crystal; space group; system; theory; remark; result
ZrSiO4; I41/amd; F on O's site next to a vacancy of O, charge 0, spin 1/2, about Cs symmetry, nucleus: Si with 2 O at 1.68 Å, with the most spin; hybrid DFT (HSE06); "this charge is never the stable one; the isotropic part lacks core polarization"; "Si-29 contact hyperfine constant 12.3 MHz; A_dip(²⁹Si) (A∥ = A_iso + 2A_dip) -48.7 MHz"
H-adsorbed Ir(111) (θ = 23.6 H/nm², initially adsorbate-free surface); -; reaction 1/2 H2(g) → H(surface), periodic surface cell, 0.76 nm² in area; rev-vdW-DF2//r2SCAN+rVV10; r2SCAN+rVV10 missed its lab check; average ΔE of reaction over the coverage range from 15.7 per nm² to the present coverage 0.02 eV
NbSi2; P6222, hexagonal; Pt diffusion via vacancies, occupying the Nb lattice site, associated with a missing Nb atom; RPBE on r2SCAN geometries; "not checked against measurements; an upper bound; activation energies built on it missed their lab check"; "diffusion barrier along [001] 4.65 eV; upper bound on the migration barrier for three-dimensional diffusion 4.98 eV; highest transition-state energy among the impurity hops, referenced to the ground-state impurity–vacancy complex 3.60 eV"
unsupported (010) nanosheet comprising 5 cationic layers of m-HfO2 (P21/c); -; nothing adsorbed on either face; one-shot HSE06 on r2SCAN+rVV10 orbitals and geometries; "this method missed its lab check; the k-mesh can miss a band edge"; ionization energy from the bulk VBM averaged over both surfaces 8.97 eV
bare GaSb(110); -; reaction N (adatom) + Sb (top layer) → N (top layer) + Sb (adatom) (incorporation of an adatom), slab model with a 1.58 nm² lateral cell; r2SCAN+rVV10; -; Bader atomic charge of the N adatom -1.50 e
intermediate in the aqueous cleavage of the Si-Si bond of SiF3-SiH2SiH3 (a cluster model of silicon) by HF; -; "3 further explicit waters, etchant at 1 mol/L, associative path; at this point: adduct"; B3LYP-D4/C-PCM; -; Si-Si bond distance (bond to the leaving group) 2.342 Å
wurtzite AlN; P63mc; Y on Al's site next to interstitial N, charge -1, atom: Al with 5 N at 1.86 to 1.94 Å, 1.9 Å from the defect; DFT (r2SCAN); -; "ground-state q_Bader(Al) 2.42 e; Bader charge difference Δq of Al (defective minus pristine crystal) 0.02 e"
diamond cubic Si; Fd-3m, cubic; In–Pt complex (In_{Si}–Pt_{Si}), charge 0, spin 1/2, about Cs symmetry, nucleus: Si with 4 Si at 2.34 to 2.36 Å, 6.13 Å from the atom with the most spin, mean of 2 alike; hybrid DFT (HSE06); the isotropic part lacks core polarization; "smallest-magnitude principal value of the ²⁹Si hyperfine tensor -15.8 MHz; median-magnitude eigenvalue of A(²⁹Si) -16.6 MHz; largest-magnitude principal component of A(²⁹Si) -31.0 MHz"